Relaxed structures from a DFT study of Zn on Al's site near the interface of amorphous Al2O3 on amorphous InGaZnO4

They can include metastable forms and reference structures, such as a clean host or a free molecule. Learned potentials proposed many of the starting structures, and made any amorphous part.

A periodic cell (Al51Ga20In20O158Zn21, charge -1), relaxed in r2SCAN:
270
Lattice="11 0 0 0 11 0 0 0 25.6374" pbc="T T T"
O 7.589 9.465 0.206
Ga 8.33 3.751 0.308
O 0.278 9.913 0.283
In 2.592 3.948 0.473
Zn 6.94 0.217 0.682
Zn 3.536 0.527 0.663
O 5.764 7.196 0.692
In 9.42 9.066 1.025
Ga 5.721 5.301 1.076
O 9.005 5.326 1.093
In 10.973 6.138 1.109
In 3.612 7.509 1.069
O 1.408 7.712 1.133
O 5.855 3.203 1.179
O 3.865 5.383 1.31
O 3.081 2.193 1.626
O 9.099 2.667 1.613
Zn 0.004 2.908 1.595
O 3.355 9.805 1.595
O 0.409 0.988 1.732
Zn 1.482 9.62 1.859
O 0.948 4.483 2.162
O 5.84 0.266 2.363
O 9.659 7.537 2.524
O 8.809 10.578 2.469
Ga 5.824 2.099 2.579
O 6.418 5.537 2.871
Zn 8.477 5.806 2.946
Ga 10.379 0.303 3.076
O 4.311 7.693 3.089
Ga 2.848 2.019 3.423
Zn 8.874 2.868 3.513
O 0.412 9.729 3.504
In 4.292 9.875 3.486
O 1.072 6.722 3.721
O 7.183 2.074 3.829
O 4.606 2.667 3.884
Zn 5.002 4.679 3.968
Ga 1.348 4.875 3.956
Ga 10.744 7.977 3.964
O 2.913 0.354 4.145
In 7.399 10.907 4.138
O 9.364 4.547 4.263
Zn 2.894 7.116 4.28
In 6.048 7.31 4.287
O 1.639 3.006 4.351
O 10.116 1.455 4.492
O 6.043 9.375 4.466
O 3.218 5.179 4.553
O 7.937 6.891 5.014
Zn 1.612 10.187 5.04
O 2.973 8.835 5.13
Ga 5.712 2.411 5.508
O 6.178 4.217 5.532
O 8.77 10.068 5.514
Zn 0.121 2.954 5.65
O 10.651 8.118 5.766
O 6.581 0.88 5.944
O 0.855 4.908 5.888
In 8.285 4.982 5.97
O 5.056 6.821 6.117
In 2.792 4.041 6.37
In 9.774 0.553 6.517
O 4.134 2.324 6.582
In 8.672 8.234 6.608
Zn 0.293 6.534 6.731
O 0.831 10.745 6.732
In 3.889 8.297 6.939
O 9.707 2.647 7.02
Zn 2.734 0.926 7.101
O 1.484 2.526 7.171
O 4.143 10.396 7.316
Zn 5.647 5.393 7.369
O 9.411 6.295 7.393
O 1.741 7.685 7.608
In 6.355 10.822 7.68
O 7.425 4.444 7.801
O 7.032 8.806 7.801
Ga 0.804 9.294 7.906
O 3.992 4.51 8.018
O 8.429 0.425 8.172
In 8.074 2.567 8.525
O 6.061 1.892 8.65
Ga 4.394 2.719 8.557
O 10.11 9.053 8.635
In 0.233 3.067 8.792
Zn 8.534 5.532 9.038
O 4.195 8.323 9.047
O 3.32 1.171 9.104
Ga 3.869 10.214 9.231
O 5.928 6.116 9.258
O 1.947 9.769 9.347
O 10.936 1.117 9.493
O 9.433 3.824 9.649
Zn 2.248 7.593 9.573
In 6.309 8.15 9.667
O 5.696 10.394 9.805
O 1.664 3.946 9.994
In 9.347 10.965 10.049
Zn 1.638 0.536 10.087
O 8.314 7.084 10.237
Ga 9.977 7.936 10.171
Ga 4.693 5.295 10.329
O 4.508 3.433 10.382
O 0.477 6.948 10.376
Zn 6.09 1.272 10.558
O 8.04 1.546 10.589
O 3.203 6.411 10.748
Ga 2.84 3.054 11.184
O 9.726 9.393 11.34
In 1.162 5.357 11.611
O 2.152 1.438 11.66
In 9.18 2.87 11.74
O 3.408 9.365 11.777
O 5.434 5.931 12.005
Zn 7.534 6.315 11.993
Ga 4.237 7.515 11.952
O 5.917 8.483 11.963
O 5.199 1.215 12.232
O 10.967 3.666 12.263
O 8.111 4.558 12.384
Zn 5.012 10.319 12.406
O 2.794 4.264 12.545
O 10.092 1.043 12.721
Ga 0.913 1.28 12.999
O 8.317 7.778 13.239
Ga 9.791 9.008 13.177
Ga 2.295 9.121 13.271
Zn 4.326 4.917 13.422
O 0.54 8.322 13.391
O 3.247 7.356 13.466
O 0.472 5.675 13.611
Ga 5.908 2.039 13.678
O 7.763 2.186 13.729
Ga 6.705 8.448 13.801
O 1.587 10.78 13.828
O 5.852 3.849 13.982
Al 7.731 4.068 14.038
Al 0.063 4.018 14.066
O 6.257 10.205 14.068
O 0.954 2.492 14.326
Al 0.605 7.041 14.641
O 9.489 9.977 14.692
In 9.3 1.101 14.787
O 9.414 3.777 14.811
O 7.457 5.596 15.009
O 3.178 9.268 15.035
O 5.703 7.605 15.199
O 4.102 5.707 15.327
Al 3.639 7.526 15.294
O 5.29 1.455 15.362
Al 2.005 10.478 15.565
O 1.964 6.806 15.686
O 10.207 7.307 15.653
Al 6.176 10.943 15.677
O 3.056 3.439 15.839
Al 5.807 5.689 15.792
O 0.646 4.299 15.962
Al 8.646 6.536 16.006
Al 1.406 2.543 16.065
Al 2.402 5.083 16.069
O 7.801 0.373 16.225
O 2.272 1.028 16.27
O 8.121 8.253 16.301
Al 9.825 9.044 16.252
O 0.577 9.661 16.252
Al 4.578 2.772 16.403
O 10.541 1.91 16.495
Al 9.82 3.628 16.639
O 5.745 4.095 16.725
O 5.527 9.751 16.79
Al 6.481 8.201 16.923
O 8.941 5.193 17.15
O 8.086 2.862 17.215
O 6.596 6.369 17.349
O 3.928 7.671 17.273
Al 7.276 4.374 17.585
O 2.766 10.213 17.681
Al 7.871 1.22 17.773
O 2.366 5.267 17.842
Al 4.187 9.308 17.845
O 4.296 1.961 17.932
O 1.552 2.599 18.03
Al 1.001 9.621 17.967
Al 2.644 1.069 18.118
O 10.031 9.317 18.186
Al 2.692 6.91 18.345
O 10.376 3.62 18.445
O 1.374 8.022 18.527
O 6.471 0.553 18.639
Al 10.882 1.836 18.579
O 6.696 8.47 18.705
O 0.849 0.214 18.767
O 9.288 0.946 18.781
Al 1.22 4.262 18.81
Al 7.153 6.745 19.134
O 7.388 4.724 19.303
Al 9.473 5.047 19.288
O 8.878 6.765 19.291
Zn 10.627 7.588 19.367
Al 5.106 1.523 19.481
Al 9.463 10.366 19.544
O 0.273 5.614 19.575
O 4.537 9.341 19.631
Al 6.371 9.957 19.777
O 3.318 0.891 19.885
O 3.495 6.705 19.907
O 2.167 4.039 20.348
O 0.476 1.943 20.376
O 5.957 6.385 20.399
O 5.974 2.787 20.491
O 8.003 10.156 20.453
Al 0.984 0.207 20.643
Al 4.84 7.757 20.732
Al 6.164 4.612 20.808
O 5.557 0.34 20.872
O 2.067 9.757 20.859
Al 3.749 10.468 20.936
O 9.578 4.586 20.97
Al 2.997 5.442 21.047
O 10.448 10.377 20.982
O 10.964 7.615 21.263
O 6.202 8.785 21.443
Al 1.381 2.918 21.483
Al 0.007 5.774 21.573
O 4.431 4.598 21.712
Al 6.599 1.632 21.829
Al 1.624 8.162 21.798
O 1.801 6.256 22.034
O 3.614 8.193 22.009
Al 7.616 9.601 22.095
O 8.248 2.301 22.289
O 7.151 4.813 22.354
O 0.985 0.526 22.463
Al 8.833 4.162 22.456
O 2.748 2.408 22.55
O 0.466 3.923 22.559
Al 10.62 10.241 22.799
O 3.867 10.883 22.76
Al 4.177 3.35 22.937
O 6.994 0.066 22.991
O 9.086 9.083 22.958
O 9.813 5.848 23.065
O 5.615 2.337 23.157
Al 2.461 0.8 23.291
O 0.842 8.969 23.317
Al 4.156 7.913 23.638
Al 6.598 5.757 23.735
O 5.053 6.457 23.714
Al 9.347 7.425 23.666
Al 5.36 10.815 23.732
Al 8.715 1.689 23.889
O 10.021 0.509 24.178
O 9.331 3.506 24.223
O 7.633 7.161 24.16
Al 0.129 3.952 24.251
O 5.375 9.116 24.256
O 4.104 3.48 24.704
O 2.846 8.049 24.778
O 2.133 0.492 24.953
Al 5.725 2.602 25.041
Al 1.065 8.427 25.018
O 6.739 4.615 25.133
O 5.198 0.777 25.242
O 7.512 1.918 25.199
O 1.033 5.139 25.178
O 10.307 7.657 25.172
Al 6.587 8.196 25.172
O 0.601 2.584 25.309
Al 0.438 0.744 25.493

A periodic cell (Al51Ga20In20O158Zn21, net moment 1 μB), relaxed in r2SCAN:
270
Lattice="11 0 0 0 11 0 0 0 25.6374" pbc="T T T"
O 7.603 9.463 0.196
Ga 8.331 3.733 0.313
O 0.271 9.891 0.27
In 2.589 3.947 0.502
Zn 6.953 0.207 0.724
Zn 3.535 0.518 0.682
O 5.759 7.182 0.704
In 9.421 9.052 1.047
Ga 5.714 5.286 1.096
O 8.999 5.316 1.081
In 10.969 6.118 1.124
In 3.602 7.504 1.091
O 1.398 7.697 1.13
O 5.835 3.197 1.189
O 3.859 5.383 1.319
O 3.061 2.181 1.634
O 9.107 2.656 1.61
Zn 0.014 2.879 1.609
O 3.349 9.785 1.597
O 0.4 0.957 1.731
Zn 1.474 9.612 1.863
O 0.955 4.462 2.155
O 5.82 0.26 2.366
O 9.655 7.517 2.525
O 8.791 10.575 2.46
Ga 5.815 2.092 2.592
O 6.415 5.524 2.879
Zn 8.467 5.792 2.948
Ga 10.366 0.287 3.085
O 4.307 7.681 3.102
Ga 2.841 2.009 3.437
Zn 8.874 2.859 3.517
O 0.397 9.711 3.499
In 4.279 9.862 3.501
O 1.07 6.704 3.705
O 7.185 2.061 3.822
O 4.597 2.658 3.894
Zn 4.999 4.672 3.987
Ga 1.344 4.861 3.962
Ga 10.74 7.955 3.969
O 2.894 0.338 4.14
In 7.39 10.902 4.153
O 1.619 2.994 4.347
O 9.364 4.541 4.257
Zn 2.888 7.101 4.296
In 6.046 7.304 4.301
O 10.109 1.446 4.491
O 6.037 9.369 4.468
O 3.212 5.165 4.56
O 7.937 6.884 5.016
Zn 1.595 10.172 5.045
O 2.962 8.825 5.134
Ga 5.698 2.408 5.525
O 6.179 4.207 5.537
O 8.772 10.064 5.511
Zn 0.12 2.949 5.661
O 10.653 8.11 5.767
O 6.569 0.876 5.945
O 0.851 4.907 5.892
In 8.292 4.974 5.973
O 5.044 6.812 6.121
In 2.784 4.049 6.391
In 9.77 0.551 6.521
O 4.121 2.326 6.591
In 8.673 8.232 6.611
Zn 0.291 6.531 6.746
O 0.826 10.744 6.736
In 3.883 8.294 6.947
O 9.699 2.648 7.017
Zn 2.724 0.924 7.111
O 1.478 2.528 7.18
O 4.136 10.393 7.322
Zn 5.649 5.392 7.374
O 9.41 6.294 7.397
O 1.737 7.685 7.616
In 6.348 10.82 7.684
O 7.423 4.445 7.802
O 7.027 8.805 7.795
Ga 0.801 9.295 7.915
O 3.993 4.513 8.031
O 8.422 0.426 8.172
In 8.069 2.568 8.525
O 6.056 1.892 8.646
Ga 4.39 2.718 8.564
O 10.104 9.053 8.636
In 0.228 3.071 8.799
Zn 8.526 5.537 9.04
O 3.318 1.171 9.11
O 4.192 8.321 9.055
Ga 3.865 10.212 9.239
O 5.932 6.117 9.262
O 1.943 9.77 9.355
O 10.93 1.123 9.502
Zn 2.243 7.593 9.579
O 9.428 3.829 9.652
In 6.309 8.152 9.663
O 5.694 10.393 9.812
O 1.662 3.953 9.998
In 9.339 10.969 10.048
Zn 1.633 0.54 10.087
O 8.31 7.089 10.24
Ga 9.973 7.939 10.172
Ga 4.69 5.298 10.326
O 4.51 3.435 10.388
O 0.473 6.953 10.386
Zn 6.087 1.277 10.553
O 8.035 1.553 10.589
O 3.199 6.41 10.755
Ga 2.842 3.062 11.185
O 9.719 9.397 11.34
In 1.162 5.36 11.613
O 2.149 1.449 11.658
In 9.174 2.884 11.731
O 3.415 9.37 11.771
O 5.43 5.935 12.008
Zn 7.529 6.321 11.988
Ga 4.237 7.518 11.951
O 5.921 8.484 11.97
O 5.197 1.219 12.228
O 10.963 3.669 12.272
O 8.11 4.568 12.394
Zn 5.026 10.322 12.391
O 2.787 4.262 12.556
O 10.081 1.057 12.72
Ga 0.901 1.307 12.984
Ga 9.79 9.014 13.171
O 8.323 7.774 13.256
Ga 2.297 9.136 13.258
Zn 4.322 4.924 13.418
O 0.544 8.335 13.391
O 3.247 7.373 13.47
O 0.484 5.679 13.622
Ga 5.906 2.049 13.667
O 7.76 2.2 13.737
Ga 6.707 8.454 13.796
O 1.58 10.798 13.805
O 5.843 3.857 13.995
Al 7.724 4.074 14.044
Al 0.055 4.027 14.069
O 6.267 10.21 14.068
O 0.928 2.491 14.342
Al 0.619 7.056 14.636
O 9.484 9.988 14.685
In 9.303 1.116 14.778
O 9.41 3.795 14.827
O 7.454 5.599 15.025
O 3.167 9.287 15.04
O 5.706 7.614 15.207
O 4.093 5.721 15.338
Al 3.639 7.544 15.288
O 5.291 1.464 15.353
Al 1.988 10.506 15.529
O 1.967 6.826 15.702
O 10.222 7.323 15.654
Al 6.186 10.958 15.669
Al 5.8 5.705 15.794
O 3.046 3.453 15.85
O 0.639 4.309 15.979
Al 8.662 6.544 15.98
Al 1.399 2.554 16.073
Al 2.391 5.097 16.075
O 7.81 0.397 16.227
Al 9.825 9.06 16.235
O 0.572 9.697 16.248
O 2.265 1.035 16.276
O 8.129 8.251 16.306
Al 4.585 2.79 16.378
O 10.54 1.928 16.528
Al 9.824 3.655 16.648
O 5.743 4.111 16.728
O 5.545 9.771 16.796
Al 6.486 8.209 16.92
O 8.097 2.893 17.237
O 8.945 5.23 17.169
O 3.945 7.697 17.274
O 6.585 6.376 17.371
Al 7.273 4.406 17.577
O 2.777 10.236 17.721
Al 7.886 1.241 17.773
Al 4.201 9.336 17.844
O 4.311 1.977 17.909
O 2.319 5.294 17.86
O 1.554 2.608 18.048
Al 1.018 9.642 17.952
Al 2.663 1.094 18.11
O 10.022 9.309 18.177
Al 2.702 6.936 18.317
O 10.384 3.647 18.465
O 1.365 8.023 18.482
O 6.488 0.576 18.647
Al 10.883 1.838 18.569
O 6.719 8.486 18.707
O 0.838 0.21 18.786
O 9.293 0.951 18.796
Al 1.188 4.273 18.817
Al 7.147 6.763 19.141
Zn 10.607 7.533 19.2
O 7.394 4.725 19.313
Al 9.4 5.003 19.345
O 8.866 6.75 19.407
Al 5.122 1.56 19.455
Al 9.477 10.363 19.54
O 4.558 9.37 19.637
O 0.209 5.616 19.677
Al 6.393 9.977 19.765
O 3.342 0.953 19.877
O 3.477 6.747 19.898
O 0.474 1.936 20.393
O 2.137 4.069 20.355
O 5.934 6.392 20.389
O 5.946 2.814 20.5
O 8.018 10.167 20.465
Al 0.993 0.205 20.648
Al 4.841 7.782 20.728
Al 6.123 4.629 20.808
O 5.568 0.364 20.868
O 2.146 9.815 20.88
Al 3.806 10.556 20.922
O 9.564 4.42 20.995
Al 2.963 5.486 21.024
O 10.484 10.304 20.981
O 0.117 7.783 21.091
O 6.199 8.794 21.449
Al 1.41 2.9 21.48
Al 10.983 5.565 21.603
O 4.375 4.629 21.72
Al 6.558 1.635 21.835
Al 1.745 8.267 21.822
O 1.677 6.343 21.934
O 3.621 8.135 22.042
Al 7.615 9.599 22.099
O 8.207 2.258 22.292
Al 8.735 4.063 22.447
O 7.114 4.808 22.352
O 0.981 0.521 22.473
O 2.758 2.389 22.548
O 0.541 3.965 22.564
Al 10.621 10.243 22.817
O 3.89 10.881 22.764
O 9.1 9.05 22.926
O 6.992 0.057 23.014
Al 4.162 3.368 22.951
O 9.809 5.929 22.95
O 5.605 2.361 23.165
Al 2.468 0.783 23.301
O 0.841 8.952 23.302
O 5.035 6.414 23.737
Al 9.32 7.42 23.695
Al 4.17 7.881 23.675
Al 6.586 5.738 23.758
Al 5.364 10.791 23.767
Al 8.672 1.629 23.89
O 10 0.477 24.165
O 9.326 3.506 24.174
O 7.619 7.142 24.178
Al 0.131 3.903 24.258
O 5.376 9.091 24.275
O 4.083 3.476 24.716
O 2.834 8.025 24.776
O 2.135 0.466 24.957
Al 1.056 8.402 25.023
Al 5.711 2.601 25.056
O 6.736 4.588 25.137
O 7.509 1.914 25.211
O 1.012 5.11 25.174
O 10.3 7.639 25.173
Al 6.592 8.187 25.204
O 5.197 0.772 25.252
O 0.575 2.54 25.297
Al 0.437 0.715 25.502

A periodic cell (Al51Ga20In20O158Zn21, net moment 1 μB), relaxed in r2SCAN:
270
Lattice="11 0 0 0 11 0 0 0 25.6374" pbc="T T T"
O 7.582 9.474 0.211
O 0.275 9.905 0.246
Ga 8.301 3.744 0.314
In 2.575 3.94 0.495
Zn 6.936 0.237 0.677
Zn 3.536 0.529 0.661
O 5.712 7.186 0.661
Ga 5.697 5.296 1.074
O 8.971 5.323 1.092
In 3.577 7.506 1.082
O 1.387 7.71 1.13
In 9.412 9.076 1.056
O 5.845 3.211 1.17
In 10.95 6.132 1.163
O 3.842 5.38 1.307
O 3.072 2.188 1.634
O 9.082 2.656 1.609
Zn 10.99 2.877 1.64
O 3.343 9.803 1.585
O 0.4 0.954 1.739
Zn 1.466 9.633 1.847
O 0.93 4.461 2.18
O 5.824 0.274 2.345
O 9.648 7.53 2.535
O 8.799 10.581 2.473
Ga 5.807 2.104 2.574
O 6.394 5.543 2.862
Zn 8.448 5.802 2.955
Ga 10.371 0.288 3.098
O 4.295 7.69 3.09
Ga 2.842 2.014 3.434
Zn 8.861 2.865 3.515
O 0.406 9.716 3.503
In 4.276 9.871 3.482
O 1.06 6.709 3.708
O 7.168 2.074 3.822
O 4.596 2.669 3.886
Zn 4.991 4.681 3.976
Ga 1.338 4.864 3.973
Ga 10.738 7.968 3.974
O 2.901 0.346 4.145
In 7.384 10.91 4.139
O 9.354 4.545 4.257
Zn 2.88 7.11 4.288
In 6.033 7.312 4.293
O 1.63 2.996 4.362
O 10.107 1.456 4.495
O 6.031 9.377 4.452
O 3.207 5.176 4.563
O 7.927 6.886 5.005
Zn 1.604 10.18 5.048
O 2.963 8.828 5.135
Ga 5.71 2.414 5.508
O 6.175 4.22 5.529
O 8.767 10.063 5.498
Zn 0.127 2.943 5.668
O 10.649 8.115 5.773
O 6.58 0.883 5.943
O 0.85 4.906 5.901
In 8.285 4.979 5.97
O 5.047 6.819 6.119
In 2.791 4.047 6.388
In 9.766 0.546 6.512
O 4.137 2.329 6.588
In 8.663 8.232 6.598
Zn 0.287 6.533 6.747
O 0.823 10.744 6.737
In 3.881 8.295 6.946
O 9.713 2.638 7.027
Zn 2.738 0.928 7.109
O 1.491 2.526 7.185
O 4.139 10.396 7.321
Zn 5.651 5.391 7.363
O 9.401 6.298 7.393
O 1.734 7.685 7.62
In 6.351 10.823 7.679
O 7.426 4.434 7.797
O 7.029 8.808 7.792
Ga 0.803 9.297 7.916
O 3.999 4.514 8.033
O 8.429 0.418 8.168
In 8.081 2.561 8.526
O 6.068 1.886 8.648
Ga 4.403 2.716 8.559
O 10.112 9.057 8.652
In 0.237 3.066 8.802
Zn 8.524 5.532 9.035
O 3.326 1.172 9.114
O 4.195 8.321 9.052
Ga 3.87 10.213 9.236
O 5.94 6.117 9.251
O 1.949 9.771 9.354
O 10.936 1.128 9.529
Zn 2.248 7.595 9.582
O 9.433 3.826 9.652
In 6.313 8.151 9.659
O 5.698 10.391 9.812
O 1.673 3.941 10.004
In 9.351 10.948 10.037
Zn 1.642 0.537 10.096
O 8.317 7.083 10.239
Ga 9.983 7.929 10.179
Ga 4.696 5.295 10.31
O 4.526 3.431 10.383
O 0.485 6.947 10.399
Zn 6.101 1.272 10.554
O 8.052 1.536 10.592
O 3.208 6.407 10.752
Ga 2.86 3.047 11.181
O 9.738 9.388 11.349
In 1.188 5.355 11.622
O 2.166 1.437 11.671
In 9.192 2.871 11.727
O 3.418 9.364 11.78
O 5.445 5.929 11.994
Zn 7.539 6.302 11.98
Ga 4.245 7.512 11.95
O 5.926 8.48 11.961
O 5.218 1.22 12.232
O 10.966 3.684 12.275
O 8.129 4.555 12.396
Zn 5.031 10.322 12.384
O 2.813 4.25 12.548
O 10.103 1.059 12.739
Ga 0.923 1.294 13.001
O 8.332 7.758 13.248
Ga 9.806 8.986 13.174
Ga 2.306 9.124 13.269
Zn 4.355 4.906 13.399
O 0.558 8.31 13.414
O 3.26 7.363 13.472
Ga 5.932 2.045 13.672
O 0.553 5.656 13.658
O 7.787 2.196 13.757
Ga 6.717 8.446 13.778
O 1.582 10.783 13.828
O 5.871 3.852 13.998
Al 7.751 4.07 14.049
Al 0.066 4.02 14.067
O 6.284 10.204 14.054
O 0.948 2.499 14.344
Al 0.646 7.037 14.668
O 9.501 9.959 14.688
In 9.317 1.083 14.784
O 9.437 3.816 14.843
O 7.47 5.593 15.026
O 3.175 9.27 15.046
O 5.723 7.609 15.196
O 4.123 5.708 15.314
Al 3.666 7.534 15.287
O 5.312 1.454 15.354
Al 1.998 10.481 15.553
O 1.999 6.81 15.732
O 10.233 7.292 15.668
Al 6.2 10.944 15.657
O 3.072 3.42 15.82
Al 5.821 5.685 15.794
Al 8.668 6.523 16.005
Al 1.416 2.54 16.072
O 0.678 4.29 16.061
Al 2.462 5.077 16.059
O 7.825 0.362 16.224
Al 9.839 9.029 16.235
O 2.266 1.018 16.287
O 8.146 8.236 16.326
O 0.575 9.674 16.272
Al 4.596 2.765 16.388
O 10.548 1.911 16.519
Al 9.823 3.626 16.659
O 5.747 4.095 16.738
O 5.544 9.765 16.772
Al 6.485 8.205 16.903
O 8.088 2.856 17.233
O 8.921 5.192 17.184
O 3.986 7.686 17.279
O 6.589 6.371 17.368
Al 7.27 4.368 17.596
O 2.784 10.21 17.707
Al 7.887 1.205 17.772
O 2.543 5.235 17.843
Al 4.222 9.328 17.846
O 4.307 1.958 17.919
Al 1.033 9.627 17.977
Al 2.663 1.065 18.123
O 1.562 2.594 18.054
O 10.063 9.268 18.225
Al 2.75 6.906 18.314
O 10.331 3.577 18.494
O 1.41 8.008 18.498
O 6.483 0.551 18.637
Al 10.89 1.812 18.598
Al 1.244 4.288 18.652
O 6.696 8.501 18.689
O 0.861 0.21 18.788
O 9.302 0.906 18.78
O 0.103 5.681 18.851
Al 7.125 6.793 19.128
Zn 10.617 7.534 19.196
O 7.441 4.72 19.327
Al 9.397 5.073 19.255
O 8.839 6.81 19.379
Al 5.122 1.529 19.465
O 4.548 9.356 19.638
Al 9.47 10.337 19.563
Al 6.38 9.973 19.775
O 3.337 0.916 19.882
O 3.429 6.757 19.949
O 5.907 6.378 20.349
O 0.456 1.919 20.412
O 1.9 4.241 20.354
O 5.987 2.8 20.462
O 8.006 10.161 20.467
Al 0.98 0.19 20.668
Al 4.831 7.776 20.741
Al 6.148 4.618 20.79
O 2.089 9.764 20.849
O 5.569 0.354 20.869
Al 3.764 10.499 20.933
O 9.774 4.701 20.956
O 10.466 10.305 20.991
Al 2.966 5.479 21.074
O 0.153 7.434 21.057
O 6.207 8.775 21.441
Al 1.299 2.982 21.473
O 4.384 4.561 21.643
Al 6.599 1.653 21.817
Al 0.072 5.764 21.845
Al 1.691 8.166 21.779
O 3.618 8.223 22.022
Al 7.604 9.606 22.102
O 1.855 6.248 22.201
O 8.264 2.332 22.25
O 7.188 4.851 22.3
Al 8.87 4.186 22.399
O 0.977 0.473 22.487
O 2.691 2.439 22.496
O 0.44 3.956 22.639
Al 10.61 10.224 22.817
O 3.867 10.927 22.75
Al 4.141 3.354 22.919
O 6.991 0.085 22.99
O 9.074 9.062 22.952
O 5.611 2.384 23.129
O 9.787 5.914 23.113
Al 2.449 0.83 23.285
O 0.784 8.873 23.272
O 5.027 6.421 23.625
Al 4.147 7.889 23.647
Al 6.585 5.75 23.714
Al 5.351 10.816 23.732
Al 9.282 7.454 23.754
Al 8.704 1.705 23.87
O 10 0.51 24.163
O 9.311 3.524 24.207
O 7.583 7.164 24.184
O 5.361 9.112 24.246
Al 0.097 3.92 24.334
O 4.059 3.462 24.686
O 2.828 8.042 24.771
O 2.132 0.513 24.946
Al 5.711 2.626 25.023
Al 1.044 8.397 25.012
O 6.704 4.601 25.102
O 5.192 0.793 25.224
O 7.501 1.934 25.179
O 0.994 5.134 25.215
O 10.27 7.663 25.219
Al 6.562 8.216 25.198
O 0.576 2.559 25.343
Al 0.431 0.729 25.498
